Computed values

crystal & space group & system & method & remark & Fermi contact hyperfine constant of ⁷⁵As [MHz] & ⁷⁵As dipolar hyperfine coupling A$_{dip}$ (A∥ = A$_{iso}$ + 2A_dip) [MHz] \\
\hline
zinc-blende GaAs & F-43m & Sn on Ga's site next to a vacancy of Ga, charge 0, spin 1, about Cs symmetry, nucleus: As with 4 Ga at 2.45 to 2.48 Å, 4.1 Å from the atom with the most spin, mean of 2 alike & PBEsol on HSE06 geometries & probably depends on the cell's size; the isotropic part lacks core polarization; in a test radical the isotropic part was over 25% off the all-electron value & 6.12 & 8.07 \\